Calculated properties

InGaZnO4 (amorphous, low density, 4.75 g/cm³), O atom (bonded to 1 In, 1 Ga and 1 Zn at 1.85 to 2.09 Å), defect-free, quenched sample 6
functional: r2SCAN with semicore states
remark: such values missed their lab check; a learned potential made the glass; the sign means little, as η is near 1
¹⁷O QCC (C_Q): -4.02 MHz